Task: estimate the r2SCAN+rVV10//rev-vdW-DF2 result for Ir(acac)(CO)2(ads) → Ir(CH3C(O)CC(CH3)O)(CO)2(ads) + H(ads) on Ir(211) at a preadsorbed B coverage of 2.2 nm⁻² (1.82 nm² cell, acac: acetylacetonate) (remark: the same calculation in rev-vdW-DF2 missed its lab check on clean surfaces' barriers).
Answer: activation barrier from the adsorbed reactant 0.88 eV and energy of the transition state relative to the gas-phase reactant -3.13 eV

Q: What does rev-vdW-DF2 give for the surface step (CH3)2NNH2* → N(CH3)2* + NH2* on Ru (0001) precovered by 1.3 C6H5C2H5 per nm² (1.59 nm² cell, PhEt: ethylbenzene) (remark: this method missed its lab check on clean surfaces' barriers)?
A: The activation barrier from the adsorbed reactant is 0.36 eV.

Q: What does RPBE//rev-vdW-DF2 give for the reaction Rh(C2H4)2(Cp)* → Rh(cyclo[CCHCHCHCH])(C2H4)2* + H* on Rh(211) precovered with 1.7 (Cp) per nm² (1.78 nm² cell) (remark: the layer rearranges into a higher form than its reference, and a lower one may exist; an adsorbate's ring lies on the surface, and has nearly left its metal; an adsorbed state may be short-lived; the search may have missed a lower arrangement of the layer; the reactant is unbound in this method, so this means little)?
A: The activation barrier from the adsorbed reactant is 0.91 eV.